{"formula": "wurtzite BeO with 4.17% Zn on the cation sublattice", "case": "zero stress, one Be46Zn2O48 special quasirandom structure (SQS)", "xc": "r2SCAN+rVV10", "remark": "not checked against measurements", "longitudinal sound speed along c at open circuit [km/s]": 12.19}
{"formula": "Os2Al3", "sg": "I4/mmm", "xc": "LAK", "remark": "not checked against measurements", "Fermi surface area summed over both spins [Å⁻²]": 19.0, "mean Fermi velocity [×10⁵ m/s]": 6.17, "density of states at the Fermi level [states/(eV atom)]": 0.299}
{"formula": "first intermediate in the aqueous oxidation of the Ga-As bond of Ga(OH)2(H2O)-AsH2 (a cluster model of GaAs) by H2O2", "case": "4 further explicit waters, etchant at 1 mol/L, multistep oxidation; at this point: with the bond whole and no new group other than water on the metal after the oxidant has split", "xc": "ωB97M-V/SMD//B3LYP-D4", "Ga-As Wiberg bond order (bond to the leaving group)": 0.74, "intrinsic atomic orbital charge on the central Ga [e]": 1.15, "intrinsic atomic orbital charge on the leaving As [e]": 0.87}
{"formula": "Si(100)-(2×1), with one OH and one H on each dimer, and every OH on the same side of the row", "case": "reaction Si-H* + aniline → Si-NHPh* + H2, 1.18 nm² cell", "xc": "rev-vdW-DF2//r2SCAN+rVV10", "remark": "not checked against measurements", "reaction energy (from the separated reactants to the adsorbed products) [eV]": -0.40, "reaction energy (from the separated reactants to the separated products) [eV]": -0.31, "reaction energy (from the separated reactants to the separated products, with the surface annealed) [eV]": -0.51, "desorption energy of the gaseous product [eV]": 0.08}
{"formula": "amorphous organosilica (SiCOH) with a quarter of its siloxane linkages replaced by Si-CH2-Si (represented by Si32C16O48H32)", "case": "reaction Si-C + H2 → Si-H + H-C of one molecule with one Si-C bond, a single typical 1.87 Å bond between the attacked Si (bound to 1 O, 3 C) and the leaving C (bound to 2 H, 2 Si, angles to the bond 109°, 110°, 116°)", "xc": "PBE0-D3(BJ) on r2SCAN+rVV10 geometries", "remark": "not checked against measurements; the glass is a bond-switching model", "energy of the molecule beside the bond before it reacts (relative to the free gas and the empty glass) [eV]": -0.11}
{"formula": "gaseous AlH(NEtMe)", "case": "name: (ethylmethylamido)hydridoaluminium", "xc": "B2GP-PLYP-D3(BJ)//ωB97X-D3(BJ)", "remark": "not checked against measurements", "vertical ionization energy [eV]": 7.30, "adiabatic ionization energy [eV]": 6.22, "vertical electron affinity [eV]": 0.48, "adiabatic electron affinity [eV]": 0.97, "anion vertical detachment energy [eV]": 1.24}
{"formula": "hcp Zn", "case": "(10-10) single crystal, transport along [-12-10], fully diffuse surface scattering (p = 0)", "xc": "r2SCAN + a Boltzmann size-effect model", "thin-film resistivity at 295 K (5 nm thick) [μΩ cm]": 11.9, "thin-film resistivity at 295 K (10 nm thick) [μΩ cm]": 9.95, "thin-film resistivity at 295 K (20 nm thick) [μΩ cm]": 8.68}
{"formula": "amorphous InGaZnO4", "case": "O atom (neighbours Ga at 1.87 Å (which has 5 O), Ga at 1.91 Å (4 O), In at 2.19 Å (5 O), In at 2.38 Å (6 O)), defect-free, quenched sample 3", "xc": "HSE06 ΔSCF on r2SCAN geometries", "remark": "not checked against measurements; a learned potential made the glass", "core-level O 1s binding-energy shift (relative to its element's mean in the defect-free film) [eV]": 0.69}
{"formula": "amorphous In-Zn mixed oxide with a molar In-to-Zn ratio of 1:3", "case": "Zn atom (neighbours O at 1.89, 1.99 and 2.00 Å; H at 1.71 Å; nearest metal Zn at 2.72 Å; 1.71 Å from the defect) at an O vacancy holding one H (charge -1; as H on metal; the missing O was bonded to 1 In and 3 Zn; nearest metals Zn at 2.0 Å, Zn at 2.1 Å, Zn at 2.4 Å, In at 2.5 Å and Zn at 3.1 Å)", "xc": "LAK ΔSCF on r2SCAN geometries", "remark": "not checked against measurements; a learned potential made the glass; it may ionize in a larger cell; metals trap two of the electrons, and in HSE06 such forms are almost never as stable as charge +1; includes a lasting rearrangement of the glass; without the cell's charged background, about 0.2 eV higher per unit of positive charge", "core-level Zn 2p binding-energy shift (relative to its element's mean in the defect-free film) [eV]": 0.05}
{"formula": "isolated slab with 12 metal-atom layers built from bulk antipolar Pbca HfO2 in the (011) orientation", "case": "clean slab, indexed to a 10.0 × 5.2 × 5.0 Å bulk cell", "xc": "r2SCAN+rVV10", "remark": "the same calculation in HSE06 missed its lab check; the k-mesh can miss a band edge", "ionisation energy (from the bulk band edge, mean of both faces) [eV]": 6.96}
{"formula": "loss of a C atom from CH3C* to give CH3* + C* on an Al-terminated θ-CuAl2(001) slab", "xc": "rev-vdW-DF2", "remark": "this method missed its lab check", "activation barrier from the adsorbed reactant [eV]": 2.00}
{"formula": "free-standing 1T-HfS2 monolayer with Y at the Hf site", "xc": "rev-vdW-DF2", "remark": "depends on the cell's size; not checked against measurements", "formation energy when neutral (from hcp Y and hcp Hf) [eV]": 0.33}
{"formula": "a-InGaZnO (In:Ga:Zn = 1:1:4)", "case": "O atom (neighbours Ga at 1.93 Å (which has 3 O), Ga at 1.93 Å (4 O), Zn at 2.00 Å (5 O), Zn at 2.12 Å (4 O); 2.09 Å from the defect) at an O vacancy (charge +1; the missing O was bonded to 2 Ga and 1 Zn; nearest metals Ga at 1.6 Å, Zn at 1.8 Å, Ga at 2.0 Å, Ga at 3.3 Å and Ga at 3.4 Å)", "xc": "HSE06 on r2SCAN geometries", "remark": "a learned potential made the glass; it may ionize in a larger cell; this form is never the stable one in HSE06", "net s spin on the atom (in its PAW sphere) [electrons]": 0.009, "net p spin on the atom (in its PAW sphere) [electrons]": 0.030}
{"formula": "the gas-phase dissociative ionization e⁻ + InMe2(nPr) → InMe2 + nPr⁺ (rearranged) + 2 e⁻", "xc": "ωB97M-V//ωB97X-D3(BJ)", "remark": "not checked against measurements", "thermochemical threshold energy at 0 K [eV]": 9.64}
{"formula": "ZB GaAs", "case": "C in an interstitial position (C_{i}), charge 0, spin 1, about Cs symmetry, nucleus: As with 4 Ga at 2.43 to 2.45 Å, 3.48 Å from the atom with the most spin, mean of 4 alike", "xc": "r2SCAN on HSE06 geometries", "quadrupole coupling eQVzz/h of ⁷⁵As [MHz]": -14.8, "net spin on the atom (in its Voronoi cell) [electrons]": 0.031}
{"formula": "Si–Cl bond cleavage in SiCl(OH)2-Cl via acid hydrolysis with H3O⁺ in water", "case": "extra explicit waters: 3, etchant: 1 M, mechanism: associative", "xc": "LC-ωPBE-D3(BJ)/SMD//B3LYP-D4", "remark": "this method missed its lab check; probably too high, as the hydronium must stay beside the bond", "Gibbs energy barrier at 25 °C (largest rise from the reactants or any minimum reached first) [kJ/mol]": 71.1, "log10 of the Eyring rate per bond in s⁻¹ (25 °C, 1 mol/L of etchant)": 0.3}
{"formula": "polar orthorhombic (Pca21) HfO2 with Ti on 12.5% of the cation sites", "case": "(001) film at +2% biaxial strain, one quasi-random Hf28Ti4O64 cell, single domain, axis 1 the long one and 3 along the polarization as counted from fluorite", "xc": "GGA-PBEsol", "remark": "not checked against measurements", "elastic constant C44 [GPa]": 78, "elastic constant C55 [GPa]": 38, "elastic constant C66 [GPa]": 93}
{"formula": "the reaction SiIN(CH3)2* → SiN(CH3)2* + I* on Si-terminated Mo3Si(110)", "xc": "RPBE//rev-vdW-DF2", "remark": "not checked against measurements", "reaction energy (each species adsorbed separately) [eV]": 0.08}
{"formula": "CrB-type NbB", "xc": "RPBE", "remark": "not checked against measurements", "electron-phonon coupling constant λ": 0.240, "transport electron-phonon coupling constant λ_tr (along a)": 0.234, "transport electron-phonon coupling constant λ_tr (along b)": 0.242, "transport electron-phonon coupling constant λ_tr (along c)": 0.235, "logarithmic average phonon energy ω_log [meV]": 33.8}
{"formula": "bare C54-TiSi2(001)", "case": "etch step HCl(g) → Cl (on 1 Ti) + H (on 1 Si and 1 Ti) (HCl breaking its H-Cl bond), simulation cell with a 1.57 nm² cross-section parallel to the surface", "xc": "r2SCAN+rVV10", "remark": "not checked against measurements; the surface is metastable, as it has a lower form", "activation barrier (from the adsorbed state) [eV]": 0.01, "transition-state energy (relative to the separated reactants) [eV]": -0.53, "reverse barrier [eV]": 1.51}
{"formula": "hcp Ru(0001) interlayer of 2 atomic planes between fcc Cu(111) leads", "case": "written from the bottom layer up, lattice-matched with 13:12:13 surface cells, strains up to 1.8%, close-packed rows misoriented by 16° at the lower interface and 16° at the upper, upper lead in the same crystal orientation as the lower", "xc": "PBEsol + Landauer transport", "remark": "the same calculation in r2SCAN missed its lab check on sharp joins of pure metals; an idealized interface", "specific resistance [fΩ m²]": 0.491, "mean electron reflection probability [%]": 35.3, "Landauer conductance per area [×10¹⁵ S/m²]": 0.7188}
{"formula": "ZrO2 (Pca2₁) doped with Ti at 6.25% of the cation sublattice", "case": "(001) film, in-plane biaxial strain -3%, a single quasi-random Zr30Ti2O64 configuration, best (lowest) unconstrained path found for reversing P in 32 f.u.", "xc": "r2SCAN meta-GGA", "remark": "not checked against measurements; the path passes a structure below both polar states", "switching barrier [meV per formula unit]": 23.5}
{"formula": "clean W(100) surface", "case": "one impact of a neutral 25 eV He atom, incident at 90° to the surface plane, undeflected path 1.18 and 1.37 Å from W atoms at the top and 1.5 Å below it, respectively, target temperature 0 K, depth increasing inward from the highest host atom", "xc": "r2SCAN molecular dynamics", "remark": "one trajectory, not a mean", "depth of the projectile (at 53.3 fs) [Å]": -3.73}
{"formula": "beta-Ga2O3", "sg": "C2/m", "case": "Ga monovacancy (V_{Ga}), charge +1, spin 1, on the Ga site with 4 O at a mean 1.84 Å, about C1 symmetry, nucleus: O with 1 O at 1.31 Å and 1 Ga at 1.99 Å, 5.6 Å from the atom with the most spin", "xc": "HSE06 hybrid DFT", "remark": "a lower, rearranged state exists; the state is in doubt", "net p spin on the atom (in its PAW sphere) [electrons]": 0.318}
{"formula": "abstraction reaction RhCl3 + SiH3 → RhCl2 + SiH3Cl in the gas phase", "xc": "ωB97X-D3(BJ)", "remark": "a ground state's spin is unsure", "activation entropy at 298 K and 1 bar (from separated reactants, doublet path) [J/(mol K)]": -153.8, "zero-point contribution to the activation enthalpy (from separated reactants, doublet path) [kJ/mol]": 12.4}
{"formula": "RuAl", "sg": "Pm-3m", "case": "randomly placed Cu atoms on Ru sites, Ru-site fraction 24%, overall site fraction 11.8/100, no phonons, direction-averaged", "xc": "LDA + Kubo-Greenwood on PBEsol geometries", "remark": "not checked against measurements", "residual resistivity [μΩ cm]": 56.4, "residual resistivity per defect concentration [μΩ cm per % of sites]": 4.8}
{"formula": "wurtzite GaN with Ca on 12.5% of the cation sites and Zr on 12.5% of the cation sites", "case": "stress-free, one quasi-random Ga36Ca6Zr6N48 cell, uniform polarization reversal through the layered hexagonal structure", "xc": "DFT-LDA", "remark": "not checked against measurements", "switching barrier [meV per formula unit]": 259.4, "energy of the reversed state relative to the start, with the dopants left in place [meV per formula unit]": -2.9, "spontaneous polarization (half the charge switched along c) [μC/cm²]": 119.6}
{"formula": "Ag", "sg": "Fm-3m", "case": "H in an interstitial position (H_{i}), P_H2 = 1 bar, solid solution only, compounds not considered", "xc": "r2SCAN meta-GGA", "log10 of the solubility in H atoms per host atom (100 °C)": -11.8, "log10 of the solubility in H atoms per host atom (400 °C)": -7.8, "log10 of the solubility in H atoms per host atom (800 °C)": -5.8}
{"formula": "hydroxylated wurtzite ZnO(0001) (5.6 bridging OH nm⁻²) after F substitution of 1.8 OH nm⁻²", "case": "simulation cell with a 1.08 nm² cross-section parallel to the surface", "xc": "RPBE//r2SCAN+rVV10", "remark": "the polar slab has an unscreened field", "shift of the vacuum level from the unmodified surface (against the potential deep in the slab) [eV]": 0.78}
{"formula": "isolated neutral F–F atom pair", "case": "lowest-energy state found, with respect to the isolated atoms", "xc": "scalar-relativistic Hartree-Fock", "remark": "not checked against measurements", "interaction energy (0.3 Å apart) [eV]": 863.0, "interaction energy (0.35 Å apart) [eV]": 597.1, "interaction energy (0.4 Å apart) [eV]": 418.8, "interaction energy (0.45 Å apart) [eV]": 295.9, "interaction energy (0.5 Å apart) [eV]": 212.0, "interaction energy (0.6 Å apart) [eV]": 111.0}
{"formula": "amorphous In-Ga oxide (In:Ga = 1:1)", "case": "mean spectrum of 32 random O atoms, defect-free, 1 eV broadening, energy scale calibrated to ZnO's measured peak", "xc": "r2SCAN with a full core hole", "remark": "such values missed their lab check; a learned potential made the glass", "onset of the O K-edge absorption (where the cross-section reaches 0.25 Mb) [eV]": 531.91, "centroid of the O K-edge absorption (over 528 to 548 eV) [eV]": 538.54, "peak energy of the O K-edge absorption (1st of 2 peaks) [eV]": 534.5, "peak energy of the O K-edge absorption (2nd of 2 peaks) [eV]": 537.8}
{"formula": "a shorted capacitor of tetragonal (P4mm) PbTiO3 (001) between SrO-ended SrRuO3(001) electrodes", "case": "25 cation planes thick, ending in TiO2, cubic perovskite SrRuO3 strained to fit the film, abrupt single-domain model, at the interface that the polarization points toward", "xc": "r2SCAN+rVV10", "remark": "not checked against measurements", "areal density of contacts from the film's Ti to the electrode's O [per nm²]": 6.6, "shortest length of contacts from the film's Ti to the electrode's O [Å]": 1.81, "mean length of contacts from the film's Ti to the electrode's O [Å]": 1.81, "areal density of contacts from the film's O to the electrode's Sr [per nm²]": 26.6, "shortest length of contacts from the film's O to the electrode's Sr [Å]": 2.96, "mean length of contacts from the film's O to the electrode's Sr [Å]": 2.96}